Calculated properties

1. KCl (Cmcm): HSE06+D3 calculated minimum direct energy gap 6.64 eV, mass density 2.25 g cm⁻³, energy relative to competing phases 37 meV per atom [experimental value: KCl (NaCl type, Fm-3m): band gap = 8.5 eV; KCl (cubic, Fm-3m): density = 1.98 g/cm³ (298 K)]
2. Ta2HfKN4 (P-3m1, #164): PBEsol cell volume per atom 12.1 Å^3/atom
3. ZrBaN2 (P4/nmm, #129): r²SCAN+rVV10 cell volume per atom 18.1 Å^3/atom
4. ZnCN2 (I-42d): r2SCAN bulk elastic modulus 79 GPa
5. C12As4N12F31I (100) surface (P1, #1): r²SCAN+rVV10 specific surface energy 0.11 J/m2
6. In2Sr3BaO6Cl2 (Pm, #6): r²SCAN+rVV10 mass density 5.21 g cm⁻³, energy relative to competing phases 211 meV per atom, cohesion energy 4.83 eV atom⁻¹
7. Ag4Nd3LaCl16 (P-4, #81): r²SCAN+rVV10 mass density 4.25 g cm⁻³, energy relative to competing phases 39 meV per atom
8. KSbO2 (C2/c): r²SCAN+rVV10 cell volume per atom 18.1 Å^3/atom
9. SnHfBa3Se4S3 (12-31) surface (P63, #173): r²SCAN+rVV10 specific surface energy 0.58 J/m2
10. TiSi2O6 (C2/c, #15): r²SCANh cell volume per atom 11.6 Å^3/atom
11. Y7Ta9O33 (Cm): HSE06 net magnetic moment μ 0.00 Bohr magnetons per atom
12. Sr7BeMn16F48 (Cm): HSE06 calculated energy band gap 4.55 eV
13. NaAc3GeTe3 (I4132): the study of doping limits (r²SCAN+rVV10, against HSE06's band edges) p-type Fermi-level pinning energy above the valence-band maximum 0.73 eV, depth of the n-type pinning level below the bottom of the conduction band -0.85 eV
14. Lu3Ga5O12 garnet: HSE06 formation energy -2.64 eV atom⁻¹
15. RhLa3C4 (100) surface (C2/m, #12): r2SCAN work function 2.48 eV
16. In3Cu7Pd8 (100) surface (Cmmm, #65): r²SCAN+rVV10 work function 4.59 eV